PBEsol on HSE06 geometries predicts that an oxygen divacancy in A-lanthanum(III) oxide (charge +1, spin 1/2, on the O site with 6 La at a mean 2.73 Å and the O site with 4 La at a mean 2.39 Å, about Cs symmetry, nucleus: La with 6 O at 2.35 to 2.71 Å, with the most spin) (remark: hardly checked against measurements for such a metal; the orbital term is left out, and may be large; the isotropic part lacks core polarization) has an isotropic ¹³⁹La hyperfine coupling a of 193 MHz and an axial ¹³⁹La hyperfine coupling b (A∥ = a + 2b) of 22.1 MHz.